Simulation summary

| Compound | Symmetry | System | Theory | Remark | Result |
|---|---|---|---|---|---|
| polar orthorhombic (Pca21) Hf0.5Zr0.5O2 with Ag on 6.25% of the cation sites and compensating vacancies on 4.69% of the O sites | - | unstressed, one Hf15Zr15Ag2O61 special quasi-random structure, single-domain, long axis labelled 1, positive 3 along the polarization relative to the fluorite parent phase | PBEsol | not checked against measurements | piezoelectric coefficient e31 0.14 C/m²; piezoelectric coefficient e32 -1.21 C/m²; piezoelectric coefficient e15 0.25 C/m²; piezoelectric coefficient e24 0.91 C/m² |
| AlN | - | pair made of Al-site Sc and an Al vacancy, charge -1, spin 1, about Cs symmetry, nucleus: N with 4 Al at 1.88 to 1.90 Å, 2.9 Å from the atom with the most spin, mean of 2 alike | r2SCAN on HSE06 geometries | - | ¹⁴N NQCC -0.03 MHz; spin density integrated over the atom's Voronoi cell 0.037 electrons |
| SiH2I2* dissociation to SiH2I* + I* on the Co/Si termination of CoSi(100), I-precovered at 5.1 nm⁻² | - | simulation cell of 1.17 nm² in the surface plane | rev-vdW-DF2 | this method missed its lab check on clean surfaces' barriers; the layer rearranges into a higher form than its reference, and a lower one may exist; the search may have missed a lower arrangement of the layer; any barrier to entering the layer is left out; only an estimate, as no saddle converged | transition-state level on the energy profile, with the gas-phase reactant as zero 0.83 eV |
| 4H-SiC | - | pair made of Si-site Ge and Si-site Mg, Si(h) and Si(k) sites, total magnetization 2 μ_B (q = 0) and 1 μ_B (q = -1) | HSE06 | the pair isn't bound at some charges; such values missed their lab check | reorganisation energy λ for q = 0, starting at the q = -1 equilibrium geometry 0.29 eV; Huang–Rhys factor for lattice relaxation after the charge-state change -1 → 0, evaluated in charge state 0 4.1; effective harmonic phonon energy of the q = 0 potential energy curve in the 0/-1 configuration coordinate diagram 60 meV; reorganisation energy λ for q = -1, starting at the q = 0 equilibrium geometry 0.32 eV; Huang–Rhys factor for lattice relaxation after the charge-state change 0 → -1, evaluated in charge state -1 4.2; effective harmonic phonon energy of the q = -1 potential energy curve in the 0/-1 configuration coordinate diagram 66 meV |
| elementary step Pt(cod)(ads) → Pt(ads) + cod(ads) on Pt(111) | - | cod: 1,5-cyclooctadiene | RPBE//rev-vdW-DF2 | a much lower path may exist; DFT didn't follow the whole path | activation energy (Ea) relative to the adsorbed reactant state 3.00 eV |
| Ga-Zn-O in the amorphous phase (Ga:Zn at. ratio 1:1) | - | H atom (of a hydroxyl; nearest O at 0.967 and 2.62 Å; its O has Ga at 2.05 Å (which has 3 O), Zn at 2.08 Å (4 O), Ga at 2.15 Å (5 O)) at interstitial H (charge -1; as a hydroxyl; nearest metals Ga at 2.5 Å, Ga at 2.6 Å, Zn at 2.6 Å, Zn at 2.9 Å and Zn at 3.4 Å) | HSE06 on r2SCAN geometries | such values missed their lab check, which had only other elements; a learned potential made the glass; metals trap two of the electrons; includes a lasting rearrangement of the glass | quadrupolar coupling C_Q(²H) 0.299 MHz; EFG tensor asymmetry 0.03 |
| m-ZrO2 | - | pair made of Zr-site Sr and an O vacancy, charge -1, spin 1/2, on the O site with 3 Zr at a mean 2.09 Å, about C1 symmetry, nucleus: Zr with 6 O at 2.07 to 2.18 Å, with the most spin | DD-PBE0 on HSE06 geometries | - | spin density integrated over the atom's Voronoi cell 0.291 electrons |
| H-Si(111) surface with each top Si atom singly terminated | - | etch step (*Si)SiI3 + HF(g) → *SiH + SiI3F(g) (HF breaking the last Si-Si back bond), periodic slab with a lateral area of 1.15 nm² | HSE06-D3(BJ)//r2SCAN+rVV10 | not checked against measurements | pre-reaction adsorption energy (negative = favorable) -0.20 eV; overall reaction energy (isolated reactants to isolated products) -0.29 eV; energy of reaction from infinitely separated reactants to surface-bound products prior to desorption -0.83 eV; desorption energy of the gas-phase product 0.54 eV |
| dissociation of adsorbed CH3OH to adsorbed CH3 and OH on the Rh(111) surface with CH2CHCH2 preadsorbed at a coverage of 3.0 nm⁻² | - | simulation cell of 1.01 nm² in the surface plane | optB88-vdW//rev-vdW-DF2 | the same calculation in rev-vdW-DF2 missed its lab check on clean surfaces' barriers; a lower path, on which other bonds change too, may exist; it binds differently on the clean surface | transition-state energy relative to that on the clean surface, both referenced to the gas phase 0.28 eV |
| amorphous SiO2 with 4.1 OH per nm² | - | gain peak (mostly the O-H stretch of OH bonded to Hf) in the infrared difference spectrum (after less before, reacting groups only, field normal to the surface, 20 cm-1 line width) of the step (O)2HfCl2* + H2O → (O)2HfCl(OH)* + HCl (earlier: HfCl4 binds at O-H and loses Cl as HCl, then the grafted group loses Cl as HCl to another O-H), 1.5 nm² cell | r2SCAN+rVV10 | such values missed their lab check in r2SCAN+rVV10; one small patch, and a learned potential made the glass; the product may have lower forms | harmonic vibrational wavenumber ν̃ 3880 cm⁻¹ |
| reaction H2O* → OH* + H* on Ru(0001) precovered with 0.6 p-cymene per nm² | - | 1.59 nm² cell, cymene: p-cymene | harmonic transition-state theory on rev-vdW-DF2 | this method missed its lab check on clean surfaces' barriers | log10 kf(200 °C) in s⁻¹ 7.6; log10 kf(300 °C) in s⁻¹ 8.4; log10 kf(400 °C) in s⁻¹ 9.0; log10 of the reverse reaction rate per site in s⁻¹ at unit coverages and 300 °C 4.3 |
| a-InGaZnO (In:Ga:Zn = 3:1:2) | - | O atom (neighbours Zn at 1.97 Å (which has 4 O), In at 2.09 Å (6 O), In at 2.22 Å (4 O), In at 2.33 Å (6 O); 3.73 Å from the defect) at an O vacancy holding one H (charge -1; as H on metal; the missing O was bonded to 3 In and 1 Ga; nearest metals In at 2.0 Å, Ga at 2.1 Å, In at 2.2 Å, In at 2.2 Å and Zn at 3.3 Å) | HSE06 on r2SCAN geometries | such values missed their lab check; a learned potential made the glass; it may ionize in a larger cell; metals trap two of the electrons, and in HSE06 such forms are almost never as stable as charge +1 | oxygen-17 quadrupolar coupling C_Q 2.94 MHz; EFG tensor asymmetry 0.60 |
| interstitial Ni atom in Si-rich hydrogenated amorphous silicon nitride (a-SiN:H) containing 13 at.% H | - | most stable site in each amorphous cell, cell-averaged | r2SCAN | not checked against measurements; the glass is a bond-switching model; inside a band | double donor level (+2/+1) above Ev -0.14 eV |
| bare Ir(111) | - | C atom (in C2H6Al; bonded to 3 H and Al) of the adsorbed product of the step AlHMe2 → AlMe2* + H*, coverage 0.98 per nm² | RPBE ΔSCF on r2SCAN+rVV10 geometries | not checked against measurements; the product may have lower forms | core-level C 1s binding-energy shift (relative to C bonded to 3 H and Al in gaseous AlHMe2, after adding the adsorbate-free surface's work function) -0.93 eV |
| beta-Si3N4 | #176 | Si-site Ce | r2SCAN with HSE06 band edges | such peaks were too low in GaN; not checked against measurements | peak emission energy Eem for hole capture at charge -1 (if radiative) 1.95 eV |
| tetragonal SrTiO3 | I4/mcm | Tc on Ti's site, net spin 1 μB at charge +2 and 2 μB at charge +1 | DD-r2SCAN | depends on the cell's size; may include a distortion of the host itself; from an extrapolated curve; such barriers missed their lab check, and real ones can be far lower | classical electron-capture energy barrier from the crossing of the configuration-coordinate curves, initial charge +2 0.44 eV; height of the crossing point above the initial-state minimum in the configuration coordinate diagram, hole capture at q = +1 0.13 eV |
| GaN(0001), with three Cl for every four top Ga atoms | - | recoil ejection of N from the surface, kick along the outward normal to the N atom, which has 4 N-Ga bonds to the surface and lies 2.76 Å below the highest atom, 1.05 nm² cell at 0 K, one trajectory after a recoil of 12.44 eV | r2SCAN molecular dynamics | - | magnetisation integrated within the N's atomic spheres at t = 4.2 fs 0.00 μB; magnetisation integrated within the N's atomic spheres at t = 8.77 fs 0.00 μB; magnetisation integrated within the N's atomic spheres at t = 13.06 fs 0.00 μB; magnetisation integrated within the N's atomic spheres at t = 19.04 fs 0.00 μB; magnetisation integrated within the N's atomic spheres at t = 26.53 fs 0.00 μB; magnetisation integrated within the N's atomic spheres at t = 36.09 fs 0.81 μB |
| TS of the protolysis AlF3(g) + PH3(g) → Al(PH2)F2(g) + HF(g) | - | reaction path with spin multiplicity 1 | ωB97X-D3(BJ) | - | forming H–F bond length 1.11 Å; Mayer bond order of the incipient H···F bond 0.52 |
| Si on Hf's site near the interface of monoclinic HfO2(001) on amorphous SiO2 | - | 5.8 Å into the monoclinic HfO2 from interface 1, at a site bonded to 7 O | r2SCAN | one site in one model; shallow levels aren't counted; includes a wider rearrangement of the stack | preferred charge state with EF at the top of the valence band of monoclinic HfO2 2 e; stable charge with the Fermi level at the CBM of monoclinic HfO2 -2 e |
| HfZrO4 | #7 | Zr-site La, polar orthorhombic phase, Hf and Zr in alternate (001) planes, charge +1, spin 1, about C1 symmetry, nucleus: Zr with 7 O at 2.02 to 2.28 Å, 7.23 Å from the atom with the most spin | PBEsol on HSE06 geometries | a lower, rearranged state exists; the defect's images may have set the spin's place; the isotropic part is numerically unsure by about 3 MHz; the isotropic part lacks core polarization | isotropic component of the ⁹¹Zr hyperfine tensor 5.68 MHz |
| Mo(110)/w-Al0.67Sc0.33N(0001)/Mo(110) capacitor in short circuit | - | 8 cation planes thick, ordered alloy with zigzag chains of the rarer cation, bcc Mo strained to fit the film, single domain, with Ga in place of all the outermost cations at its top interface, at the top electrode | r2SCAN+rVV10 | this method missed its lab check; an interface reacted; includes any change in the interface's bonding | ΔΦB for electrons (P away from electrode − P toward electrode) -1.40 eV; eff. screening length -0.054 Å |
| Si at the Mo(110)/β-Si3N4(0001) coincidence interface | - | area per solute 1.05 nm², supercell with 15:2 surface cells, rotation angle 19.5°, in-plane strains in Si3N4 of 3.6% and 1.5% | r2SCAN | not checked against measurements; an idealized interface, with no sites tried inside the Si3N4; the fracture surfaces are metastable; the parted face has a broken bond, near which the guest sits; includes a transfer of charge that parted faces wouldn't have | solute segregation energy to the free Si3N4 fracture surface relative to a substitutional site in bulk Mo (negative if bound) -1.11 eV |
| As solute atom at the [1-10]-axis Σ3 symmetric tilt CSL boundary on the (111) plane of bcc Mo | - | Γ = 1/0.69 atoms/nm² | RPBE | the same calculation in r2SCAN missed its lab check | minimum segregation energy over all sites, relative to a substitutional site in bulk Mo (negative if bound) -1.11 eV |
| second transition state in the aqueous cleavage of the Si-H bond of SiH(SiH3)(OH)-H (a cluster model of silicon) by HF | - | 3 further explicit waters, etchant at 1 mol/L, associative path; at this point: Si-H breaks and H transfer | B3LYP-D4/C-PCM | - | Si–H(leaving group) distance 1.761 Å; abs(ν_imag) 951 cm⁻¹ |
| polar orthorhombic HfO2 | #29 | pair made of Hf-site Si and an O vacancy, charge +1, spin 1/2, on the O site with 4 Hf at a mean 2.18 Å, about C1 symmetry, nucleus: Si with 5 O at 1.74 to 1.86 Å, part of the defect, 3.77 Å from the atom with the most spin | DD-PBE0 on HSE06 geometries | the electron may be partly the host's own; the isotropic part lacks core polarization | isotropic HFCC of ²⁹Si -6.96 MHz; silicon-29 dipolar hyperfine coupling constant (A∥ − A_iso)/2 -0.38 MHz |
| PtAl2 | Fm-3m | Hf migration by the vacancy mechanism, on Al's site, paired with a vacancy of Al | r2SCAN | - | Bader charge on Hf in the most stable configuration 1.78 e; μ(Hf) in the lowest-energy state 0 μB; relaxation volume Ω_rel of the lowest-energy state 2.0 Å^3; minimum Hf-Pt distance in the ground state 2.58 Å; minimum Hf-Al distance in the ground state 3.00 Å |
| the transition state of the gas-phase ligand exchange Ir(EtCp)(CO)2 + Al(CH3)3 → Ir(CH3)(CO)2 + Al(EtCp)(CH3)2 | - | singlet path, step 1 of 2 | ωB97X-D3(BJ) | - | r(Ir–C) of the scissile bond 2.22 Å; Mayer bond order of the Ir–C bond broken in the reaction 1.27; r(Al–C) of the scissile bond 2.00 Å; Mayer bond order of the Al–C bond broken in the reaction 0.93; d(Ir–C) for the bond formed by the reaction 2.80 Å; Mayer bond order for the iridium–carbon bond established in the course of the reaction 0.15 |
| SiCl2F2 adsorbed on Si-terminated ZrSi2(021) (axes c < a < b) | - | - | optB88-vdW//rev-vdW-DF2 | the same calculation in rev-vdW-DF2 missed its lab check | ΔE_ads (negative for stable adsorption) -0.39 eV; E_form using HF, SiH4, HCl and H2 gases as references -4.68 eV |
| the first transition state in the aqueous cleavage of the Si-Ge bond of Si(GeH3)(OH)F-GeH3 (a cluster model of SiGe) by OH⁻ | - | 3 further explicit waters, etchant at 1 mol/L, associative path; at this point: Si-O forms and 2 H transfers | ωB97M-V/SMD//B3LYP-D4 | - | Wiberg bond order between the central Si and the leaving Ge 0.91; intrinsic atomic orbital partial charge on the central silicon atom 1.21 e; IAO charge on the leaving Ge 0.16 e; forming-bond Si–O Wiberg index 0.10 |
| reaction 2 Ru(Me-amd)2(CO)2(g) + 3 SiH2I2(g) → Ru2Si3(s) + 4 CH3NCCH2(g) + 4 HCN(g) + 4 CO(g) + 9 H2(g) + 3 I2(g) | - | Me-amd: N,N'-dimethylacetamidinate | r2SCAN+rVV10//rev-vdW-DF2 | this method missed its lab check, putting depositions too far uphill | reaction free energy ΔG(T = 400 °C, pi = 1 bar for each gas) 0.38 eV |
| CoAl | #221 | under (123)[-1-11] shear, all other stress components relaxed | r2SCAN | - | strain normal to the shear plane at 1.4% shear strain 0.1 %; strain normal to the shear plane at 3.5% shear strain 0.4 %; strain normal to the shear plane at 7% shear strain 1.0 %; strain normal to the shear plane at 10.5% shear strain 1.7 %; strain normal to the shear plane at 14% shear strain 2.5 %; strain normal to the shear plane at 17.5% shear strain 3.2 % |
| a-InGaZnO (In:Ga:Zn = 1:2:1) | - | O atom (bonded to 1 In, 1 Ga and 1 Zn; 2.95 Å from the defect) at interstitial H (charge +1; as a hydroxyl; nearest metals Ga at 2.4 Å, Ga at 2.5 Å, Zn at 2.9 Å, In at 3.1 Å and Ga at 3.2 Å) | r2SCAN | not checked against measurements; a learned potential made the glass; without the cell's charged background, about 0.2 eV higher per unit of positive charge; with the core hole its sign may differ | ΔEB(O 1s, initial state) with respect to the pristine-film O average 0.20 eV; change in the atom's initial-state O 1s binding energy on introducing the defect 0.19 eV |